[rev-vdW-DF2] Si2H6* dissociation to SiH3SiH2* + H* on Si/Ru(10-15) with 5.9 Si atoms/nm², 1.35 nm² cell (remark: this method missed its lab check on clean surfaces' barriers): energy of the transition state relative to the gas-phase reactant = -3.36 eV
[rev-vdW-DF2] CH3CH2I* → CH2CH2I* + H* on Rh(111) precovered with 3.0 CH2CHCH2/nm², 1.01 nm² cell (remark: this method missed its lab check on clean surfaces' barriers; any barrier to entering the layer is left out): energy of the transition state relative to the gas-phase reactant = 0.04 eV
[optB88-vdW//rev-vdW-DF2] the reaction MoI4* → MoI3* + I* on Mo(110) precovered with 10.7 O per nm², 1.12 nm² cell (remark: the same calculation in rev-vdW-DF2 missed its lab check on clean surfaces' barriers; the layer has a lower arrangement that the search missed; the saddle has no imaginary mode on a rigid slab; the layer rearranges into a higher form than its reference, and a lower one may exist): energy of the transition state relative to the gas-phase reactant = -2.42 eV